## (101) surface of α-cristobalite SiO2 bearing 2.4 trimethylsiloxy and 2.4 OH groups per square nanometer, C atom (in a molecule with no bond to the surface; bonded to 2 C and N) of intact adsorbed aniline, θ = 0.61 nm⁻²
HSE06 ΔSCF on r²SCAN+rVV10 geometries results
remark: its lab check passed, but had no case like this; one of several forms of this termination
C 1s XPS peak position on a binding-energy scale zeroed at the adsorbate-free surface's vacuum level and calibrated with one measured line: 290.44 eV